compound, case, functional, remark, O IAO charge (ground state) [e]
Si(001)–SiO₂ interface model 3, O atom (bonded to 2 Si at 1.62 to 1.65 Å with an angle of 149°; 1.6 Å from the defect's centre; 0.3 Å into the Si from the interface) at a regular Si-Si bond with added 2 F (charge 0; 0.6 Å into the Si from the interface) in a stack, HSE, one small model of the interface; atoms move off their sites, -0.88
HfO2/SiO2 on Si(110), O atom (bonded to 2 Si at 1.61 to 1.62 Å with an angle of 120°; 2.4 Å into the amorphous SiO2 from the Si/SiO2 interface at the channel's upper face) in a stack, HSE, one small model of the interface, -0.92